{"formula": "GaNiTa", "sg": "F-43m, #216", "xc": "PBEsol", "softest optical mode frequency at q = 0 (negative if unstable) [cm^-1]": 203.9}
{"formula": "AlBN2", "sg": "Pmc21", "case": "at 6 GPa", "xc": "PBEsol", "softest optical mode frequency at q = 0 (negative if unstable) [cm^-1]": 250.2, "average lattice thermal conductivity at 300 K [W m⁻¹ K⁻¹]": 96.48, "average lattice thermal conductivity of the isotopically pure crystal at 300 K [W m⁻¹ K⁻¹]": 98.17}
{"formula": "In4Ga3Sb7", "sg": "R3m", "xc": "r²SCAN", "softest optical mode frequency at q = 0 (negative if unstable) [cm^-1]": 22.19, "average lattice thermal conductivity at 300 K [W m⁻¹ K⁻¹]": 10.63, "κ_lat ⊥ c at 300 K [W m⁻¹ K⁻¹]": 11.60, "c-axis lattice thermal conductivity at 300 K [W m⁻¹ K⁻¹]": 8.669, "average lattice thermal conductivity of the isotopically pure crystal at 300 K [W m⁻¹ K⁻¹]": 10.72}
{"formula": "RhCo3", "sg": "Pm-3m, #221", "case": "on the lattice of Ir3Rh", "xc": "HSE06", "remark": "doubtful: the run may have ended in a false, metastable or unconverged electronic or spin state", "softest optical mode frequency at q = 0 (negative if unstable) [cm^-1]": 121.4}
{"formula": "RuScNaH6", "sg": "F-43m, #216", "xc": "PET-OMAD-S (machine-learned potential)", "softest optical mode frequency at q = 0 (negative if unstable) [cm^-1]": 173.1}
{"formula": "CdIn2SiO6", "sg": "R3", "case": "+0.75% biaxial strain in the (0001) plane", "xc": "PBEsol", "softest optical mode frequency at q = 0 (negative if unstable) [cm^-1]": 95.85, "average high-frequency dielectric constant": 4.799, "directionally averaged long-wavelength refractive index": 2.191, "double refraction (n_e − n_o)": -0.070}
{"formula": "Bi3SbO2Se4", "sg": "Cm, #8", "xc": "r²SCAN", "softest optical mode frequency at q = 0 (negative if unstable) [cm^-1]": 26.24, "average high-frequency dielectric constant": 11.92, "directionally averaged long-wavelength refractive index": 3.453}
{"formula": "stannic sulfide", "sg": "Pbcn, #60", "xc": "PBEsol", "softest optical mode frequency at q = 0 (negative if unstable) [cm^-1]": 40.91}
{"formula": "GeSi3", "sg": "P-6m2, #187", "xc": "PBEsol", "softest optical mode frequency at q = 0 (negative if unstable) [cm^-1]": 66.00}
{"formula": "CoAlLi2O4", "sg": "P2/m, #10", "xc": "r²SCAN", "softest optical mode frequency at q = 0 (negative if unstable) [cm^-1]": 246.9}
{"formula": "Al2Ag2MgBa", "sg": "P-3m1, #164", "xc": "PET-MAD-S 1.6 (machine-learned potential)", "softest optical mode frequency at q = 0 (negative if unstable) [cm^-1]": 60.74}
{"formula": "tantalum tetratelluride", "sg": "P4/mcc, #124", "case": "+3.38% shear strain between [110] and [001]", "xc": "BEEF-vdW", "softest optical mode frequency at q = 0 (negative if unstable) [cm^-1]": 53.46}
{"formula": "Zr2HfBa3O9", "sg": "P-3m1, #164", "case": "+3.38% shear strain between [0001] and [11-20]", "xc": "PBEsol", "softest optical mode frequency at q = 0 (negative if unstable) [cm^-1]": 68.48}
{"formula": "Si7C", "sg": "I-42m, #121", "case": "at 2.5 GPa", "xc": "r²SCAN", "softest optical mode frequency at q = 0 (negative if unstable) [cm^-1]": 179.7, "average lattice thermal conductivity at 300 K [W m⁻¹ K⁻¹]": 100.9, "κ_lat ⊥ c at 300 K [W m⁻¹ K⁻¹]": 105.6, "c-axis lattice thermal conductivity at 300 K [W m⁻¹ K⁻¹]": 91.55, "average lattice thermal conductivity of the isotopically pure crystal at 300 K [W m⁻¹ K⁻¹]": 106.7}
{"formula": "NbHf2C3", "sg": "P-3m1, #164", "case": "+1.6% uniaxial strain along [0001]", "xc": "r²SCAN", "softest optical mode frequency at q = 0 (negative if unstable) [cm^-1]": 112.2}
{"formula": "delta′-dititanium nitride", "case": "+2% biaxial strain in the (001) plane, other dimensions held", "xc": "PET-OMat-S (machine-learned potential)", "softest optical mode frequency at q = 0 (negative if unstable) [cm^-1]": 194.6}